Computed values

compound, symmetry, theory, volume per atom [Å³ per atom]
Lu2ZnIn, "P4/mmm, tetragonal", DFT-PBEsol, 22.0
SrNi2Cu3, "P6/mmm, hexagonal", WC, 14.7